| crystal | symmetry | case | method | result |
|---|---|---|---|---|
| monoclinic Ga2Se5 | C2/m | sheet, number of layers: 2 | rev-vdW-DF2 | electron affinity 4.24 eV |
| monoclinic HfS2Br2 | C2/m | - | HSE06+D3 | lattice constant a 6.694 Å; lattice constant b 11.95 Å; lattice constant c 7.130 Å; density 5.012 g/cm³; mean distance to the nearest neighbour 2.404 Å; β of the conventional cell 110.8 ° |